Calculated properties

Os (No. 194), Sn diffusion by exchange with a vacancy, substitutional on the Os site, paired with V_Os / DFT-r2SCAN (remark: not checked against measurements) / activation energy for migration within the (001) plane 3.44 eV / upper bound on the barrier to 3D long-range migration, Em 3.59 eV / energy of the highest solute–vacancy exchange transition state above the lowest-energy solute–vacancy pair 1.12 eV / Eb(solute–vacancy), with Eb > 0 for attraction 0.88 eV
Ge(100)-(2×1) passivated with one I per dimer atom (two per dimer), etch step (*Ge)2(*GeI)GeI + Br(g) → (*Ge)2GeIBr + *GeI• (Br• breaking the Ge-Ge dimer bond), in-plane supercell area: 1.28 nm2 / r2SCAN+rVV10 (remark: its electronic state is in doubt; the etchant has already bound at the start; the saddle may be that of another motion; without the halogen atom's spin-orbit coupling) / ZPVE correction to the saddle-point energy relative to isolated reactants 0.01 eV
SiH3 on Si-terminated tetragonal WSi2(112) with 16.9 preadsorbed F atoms per nm², periodic surface cell of 1.24 square nanometres / rev-vdW-DF2 (remark: the surface itself rearranges; the layer rearranges into a higher form than its reference, and a lower one may exist; the layer has a lower arrangement that the search missed; may include a further rebuilding of the surface) / net atoms-in-molecules (AIM) charge of the adsorbate 0.50 e / Δφ on adsorption -0.59 eV / highest harmonic vibrational frequency of the adsorbate 2210 1/cm
quartz (SiO2) (No. 154), Sn_Si–P_Si complex, charge 0, C1 symmetry, atom: the defect's P, with 4 O as neighbours / RPBE at r2SCAN's lattice / highest local vibrational mode (LVM) frequency with only this atom allowed to move 785 1/cm
4H-SiC, N_C–Mg_Si complex, 4H polytype, charge -1, on the Si site with 4 C at 1.88 to 1.89 Å and the C site with 4 Si at 1.88 to 1.90 Å, atom: N with 3 Si at 1.82 Å and 1 Mg at 2.09 Å, part of the defect / HSE06 ΔSCF on r2SCAN geometries (remark: such values missed their lab check) / N 1s core-level shift with respect to N_C in the +1 charge state -1.68 eV
RuSi (No. 221), constant hydrostatic P = −2 GPa, tension ∥ [111], other σij relaxed, σ and ε referenced to the state under P alone / DFT-r2SCAN / transverse strain perpendicular to the loading direction and to [1-10] at 1% tensile strain -0.4 % / transverse strain perpendicular to the loading direction and to [1-10] at 2.5% tensile strain -0.9 % / transverse strain perpendicular to the loading direction and to [1-10] at 5% tensile strain -1.6 %
cassiterite (SnO2), Y_Sn, μ_tot(q = 0) = 1 μB, μ_tot(q = -1) = 0 μB / HISS (remark: this method missed its lab check) / transition level ε(0/1−) measured from the VBM 1.18 eV / transition level ε(0/1−) measured down from the CBM 2.87 eV
ordered Hf0.5Zr0.5O2 (No. 7), Si_Hf–Ga_Hf complex, polar orthorhombic phase, Hf and Zr in alternate (001) planes, charge 0, spin 1/2, about C1 symmetry, nucleus: Hf with 7 O at 2.10 to 2.27 Å, 3.61 Å from the atom with the most spin / r2SCAN on HSE06 geometries (remark: a lower, rearranged state exists) / local spin population from Voronoi analysis 0.000 electrons
a-GaZnO (Ga:Zn = 1:2), O atom (bonded to 2 Ga and 2 Zn; 3.32 Å from the defect) at interstitial H (charge -1; as a hydroxyl; nearest metals Ga at 2.3 Å, Zn at 2.4 Å, Ga at 2.6 Å, Ga at 2.7 Å and Zn at 2.8 Å) / DFT-r2SCAN (remark: such values missed their lab check; a learned potential made the glass; it may ionize in a larger cell; metals trap two of the electrons, and in HSE06 such forms are almost never as stable as charge +1) / NQCC C_Q for ¹⁷O -2.27 MHz / ηQ 0.82
interstitial Zn in amorphous Nb2O5, EF − E_VBM = Eg/2 / r2SCAN+rVV10 on r2SCAN geometries (remark: not checked against measurements; a learned potential made the glass) / energetically favored charge state 2 e
clean (0001) surface of cobalt, surface Co atom (bonded to 9 Co, and to I of the adsorbate; level with the adsorbate-free surface's top heavy atom; one of 10 alike) beside reacted SiI4 (split into Si (on Co) and 4 × I (on Co)), adsorbed at an areal density of 1.19/nm² / PBEsol ΔSCF on r2SCAN+rVV10 geometries (remark: its lab check passed, but had no case like this; its calibration, in a metal, may not carry over; other products may be lower; about the mean of a spin-split line) / Co 2p3/2 binding energy (referenced to the Fermi level, calibrated to one measured line) 778.16 eV
reaction Al(hfac)(CH3)2* → Al(CH3)2* + hfac* on Al/Cu-terminated θ-CuAl2(101), hfac: hexafluoroacetylacetonate / optB88-vdW//rev-vdW-DF2 (remark: the same calculation in rev-vdW-DF2 missed its lab check; no saddle, and the path may rise further) / energy of the highest point on the proposed path relative to the adsorbed reactant 0.85 eV / apparent activation energy along the proposed path, relative to the reactant in the gas phase -1.13 eV
wurtzite GaN (P63mc), Mn on Ga's site next to interstitial N, charge +1, spin 2, about Cs symmetry, nucleus: Mn with 5 N at 1.83 to 2.03 Å, part of the defect and with the most spin / DD-PBE0 on HSE06 geometries (remark: transition-metal guests' couplings missed their lab check; a state with opposed spins is lower; not HSE06's ground state; the orbital term is left out, and may be large) / isotropic ⁵⁵Mn HFC a_iso -73.2 MHz / ⁵⁵Mn anisotropic hyperfine coupling b (A∥ = a + 2b) -18.9 MHz
monoclinic ZrO2, H_i–La_Zr complex, q = 0 / DFT-r2SCAN / Q_O (Bader, single atom at r = 1.0 Å from the defect centre) -1.38 e / Q_O (Bader, single atom at r = 2.0 Å from the defect centre) -1.29 e / Q_O (Bader, single atom at r = 2.4 Å from the defect centre) -1.30 e / Q_O (Bader, single atom at r = 2.5 Å from the defect centre) -1.35 e / q_Bader(Zr) averaged over 2 atoms 2.6 Å from the defect center 2.64 e / Q_O (Bader, single atom at r = 2.8 Å from the defect centre) -1.37 e
interstitial oxygen near the interface between amorphous HfO2 and the underlying amorphous InGa3Zn2O8, interface 1, depth 3.1 Å into a-HfO2, CN(Hf) = 1 and CN(O) = 2 for charge +2, CN(Hf) = 4 for charge -2 / DFT-HSE06 (remark: one site in one model; its depth differs with its charge) / net spin magnetic moment in charge state +2 0.00 μB / nearest-neighbor distance of the O atom, to O, charge state +2 1.403 Å / q_IAO(O), charge state +2 0.01 e
hydroxylated wurtzite ZnO(0001), with 5.6 bridging OH per nm², C atom (in C3H7O; bonded to H, O and 2 C) of reacted iPrOH (split into C3H7O (on Zn) and H (on O)), coverage 0.92 per nm² / HSE06 ΔSCF on r2SCAN+rVV10 geometries (remark: not checked against measurements; the slab has an unscreened polarization field; other products may be lower) / C 1s core-level shift (CLS) vs. C bonded to H, O and 2 C in gas-phase iPrOH -2.69 eV
reaction SiH4* → SiH3* + H* on Si-terminated MnP-type RhSi(011) (axes b < a < c) precovered with 4.4 CH2CHCH2 per nm², periodic surface cell of 1.58 square nanometres / optB88-vdW//rev-vdW-DF2 (remark: the same calculation in rev-vdW-DF2 missed its lab check on clean surfaces' barriers; the saddle has no imaginary mode on a rigid slab; the saddle is mainly another motion than the bond's breaking; it binds differently on the clean surface) / transition-state energy relative to that on the clean surface, both referenced to the gas phase 0.88 eV
gaseous Mn(CO)4, name: tetracarbonylmanganese / binary-encounter-Bethe (BEB) theory on G0W0 levels//ωB97X-D3(BJ) (remark: not checked against measurements; a ground state's spin is unsure) / maximum total EI cross section 16.8 Å² / electron energy at the ionization cross section maximum 95 eV
zinc-blende GaAs (F-43m), Mg on Ga's site next to Se on As's site, charge 0, atom: Mg with 3 As at 2.53 Å and 1 Se at 2.59 Å, part of the defect / r2SCAN ΔSCF (remark: such values missed their lab check, which had only other elements; one k-point can split like atoms by about 0.3 eV; the frozen core may make Mg's shifts 10 to 20% too large) / Mg 2p core-level shift with respect to Mg_Ga in the -1 charge state 0.66 eV / initial-state component of the Mg 2p XPS chemical shift, referenced to magnesium substituting for gallium in the -1 charge state 0.60 eV / core-hole screening contribution to the Mg 2p binding-energy shift with respect to substitutional Mg_Ga with charge -1 0.06 eV
(0001) face of bare rhenium, ordered monolayer of the phosphonic acid C12H27O3P (R-PO(OH)2 → RPO3H* + ½ H2, R = dodecyl), 4.36 molecules/nm², 2 per cell / optB88-vdW on rev-vdW-DF2 geometries (remark: this kind of calculation missed its lab check; such changes were mostly too negative; noisy by about 0.05 eV) / work function change upon coating -2.56 eV
16-formula-unit anatase TiO2 cell containing 1 Sc_Ti and 1 Cl_O, most stable configuration found, fully relaxed cell / r2SCAN+rVV10 (remark: this method missed its lab check; the rutile cell can't hold a distortion that may lower it; these methods wrongly put other TiO2 phases below rutile) / ΔE_tot w.r.t. the rutile-type phase 29.4 meV per formula unit
amorphous Al2O3 between W(110) electrodes with 6.2 more O per nm², W atom (bonded to 2 O at 2.10 to 2.17 Å and 7 W at 2.64 to 3.19 Å; bonded to the added O; in the electrode's outer plane) at interstitial O (1.4 Å outside the electrode's outer plane) in a stack / PBEsol ΔSCF on r2SCAN geometries (remark: atoms' shifts narrowly missed their lab check; one small model of the interface; the stack has a lower, rebuilt form) / W 4f7/2 BE (vs. EF, calibrated to one measured line) 31.32 eV / W 4f core-level shift (CLS) referenced to the mean binding energy within the electrode in the absence of the defect 0.17 eV / W 4f initial-state shift with respect to the average binding energy in the electrode interior of the defect-free stack 0.29 eV / W 4f final-state shift vs. the mean peak position in the electrode interior in the absence of the defect -0.12 eV
ferroelectric Pca2_1 Hf0.5Zr0.5O2(001) film sandwiched between Ti-terminated TiN(111) electrodes under short-circuit conditions, 8 cation planes thick, ordered alloy, rock-salt TiN strained to fit the film, abrupt single-domain model, polarization counted from cubic fluorite, with V in place of all the outermost cations and 1/2 O added for each outermost cation at its top interface, polarized away from the top interface / RPBE on r2SCAN+rVV10 geometries (remark: the same calculation in HSE06 missed its lab check; some inner layers became distorted; sensitive to spin) / electron injection barrier at the electrode from which the polarization points away 1.98 eV / Φn (P pointing toward the interface) 0.48 eV / hole Schottky barrier height with polarization pointing away from the interface 2.18 eV / depth of the valence-band maximum below the electrode Fermi level (P toward the interface) 3.68 eV
CHCHC adsorbed on Al-terminated D023-ZrAl3(110) / RPBE//rev-vdW-DF2 (remark: the same calculation in rev-vdW-DF2 missed its lab check) / ΔE_form (ref. CH4(g) and H2(g)) 4.50 eV